Formula; Space group; Functional; Permittivity at 633 nm (ε1); Permittivity at 633 nm (ε2)
intermetallic Y6ZnAl5; Cmmm; r2SCAN meta-GGA; -1.3; 31
Sr2Pt3AgGe4 (strontium platinum silver germanide); P-4m2; r2SCAN meta-GGA; -10; 13
NbFe4B2 (niobium iron boride); Cmmm; r2SCAN meta-GGA; -4.2; 22
MgAg4; C2/m; r2SCAN meta-GGA; -17; 2.5